crystal  symmetry  system  method  remark  result
barium zinc tungsten selenide (Ba2ZnWSe6)  Fm-3m  -  HSE06  -  calculated E_gap 0.0 eV
ZrAg5  Cmmm  on the lattice of ZrPd5  HSE06  without LO-TO splitting  top zone-centre optical mode 227 cm^-1